Simulation summary

Task: estimate the MACE-MPA-0 (machine-learned potential) result for ZnSiN$_{2}$ [No. 166].
Answer: lowest optical-branch frequency at the BZ center (negative for an imaginary mode) -94.12 1/cm

Q: What does EAM (force field) give for CoAl6 [C2/m]?
A: The lowest optical-branch frequency at the BZ center (negative for an imaginary mode) is 97.92 1/cm.

Task: estimate the PBEsol result for SnSiO$_{4}$ [No. 20].
Answer: lowest optical-branch frequency at the BZ center (negative for an imaginary mode) 62.15 1/cm and ε$_{∞}$ (isotropic average) 2.819

Q: What does PBEsol give for PbCrO$_{4}$ [No. 65]?
A: The lowest optical-branch frequency at the BZ center (negative for an imaginary mode) is 79.04 1/cm.

Q: What does PBEsol give for PtNiGeSi [No. 26]?
A: The lowest optical-branch frequency at the BZ center (negative for an imaginary mode) is 92.38 1/cm.

Q: What does SevenNet-0 (machine-learned potential) give for CoCu [No. 10]?
A: The lowest optical-branch frequency at the BZ center (negative for an imaginary mode) is 76.50 1/cm.

Task: estimate the PET-MAD-S 1.6 (machine-learned potential) result for SnGe$_{2}$SeTe$_{2}$ [No. 156].
Answer: lowest optical-branch frequency at the BZ center (negative for an imaginary mode) 46.56 1/cm

Task: estimate the PET-MAD-S 1.6 (machine-learned potential) result for LuYOsAg [F-43m].
Answer: lowest optical-branch frequency at the BZ center (negative for an imaginary mode) 92.96 1/cm